Calculated properties

Within MACE-MPA-0 (machine-learned potential), Y3PdLiAg (I4/mmm) is found to have a G_VRH of 25.84 GPa, a polycrystalline Young's modulus (Hill) of 66.94 GPa, a highest phonon frequency at q = 0 for the cell used in the calculation of 281.4 cm^-1, an energy of mixing ΔE_mix (reference states: Y3PdAg2 and Y3PdLi2, both in space group P4/mmm) of -8.300 meV/atom, a Poisson's ratio (Hill) of 0.295 and an aggregate compressional wave velocity VP of 3.941 km s⁻¹.
MgZnPb2Br8 (C2/m, #12) was studied in DFT (LDA), where its conduction-band effective mass equals 0.54 m₀.
TiWSSe3 (P3m1) was studied in r²SCAN+rVV10, where its E_form equals -0.9 eV/atom.
Within DFT (PBEsol), Nb3Mo4Cu (I4/mmm, #139) is found to have a lowest zone-center optical phonon frequency (negative if imaginary) of 109.5 cm^-1.
Within optB88-vdW, Ta2CrRu (P4/mmm) is found to have an E_form of -0.3 eV/atom.
Within hybrid DFT (HSE06), α-CdIn2Se4 is found to have a calculated direct gap Eg,dir of 1.784 eV. When it is measured, the smallest direct gap is 1.73 eV (α, absorption edge).
ZrTe2S6 (C2/m) was studied in r²SCAN0, where its calculated direct gap Eg,dir equals 2.179 eV.
Within DFT (LDA), VOCl (Pmmn) is found to have a total magnetic moment per atom of 0.7 μB per atom.
RbTaSe2 (P-6m2) was studied in PET-OMat-S+D3(BJ) (machine-learned potential), where its lowest zone-center optical phonon frequency (negative if imaginary) equals 77.10 cm^-1, its mean κ_lat (T = 300 K) equals 5.723 W/(m K), its in-plane (⊥ c) lattice thermal conductivity at room temperature equals 6.649 W/(m K), its κL along the c axis at room temperature equals 3.873 W/(m K) and its average lattice thermal conductivity of the isotopically pure crystal at room temperature equals 5.857 W/(m K).
PtNiCu2 (Pmm2, #25) was studied in AM05, where its calculated electronic band gap equals 0.0 eV.
RbIrF6 (R-3m, #166) (constrained to the KIrF6 lattice) was studied in DFT (LDA), where its highest spin magnetic moment among all atomic sites equals 1.151 Bohr magnetons.
Within DFT (PBEsol), TiCo4Al3 (I4/mmm, #139) is found to have a total magnetic moment per atom of 0.1 μB per atom.
Within DFT (r2SCAN), CsAg2RhF6 (R-3, #148) is found to have a static relative permittivity of 6.
Within DFT (LDA), ZnNi2AuN (P4/mmm, #123) (constrained to the MgNi2AuN lattice) is found to have a total magnetic moment per atom of 0.0 μB per atom.
RbInSbH (P3m1, #156) was studied in WC, where its E_form equals -0.3 eV/atom.
Within r²SCAN+D3(BJ), P4O2S2TeSe (Cm, #8) is found to have a mean distance between the P site and its first-shell neighbors of 1.914 Å.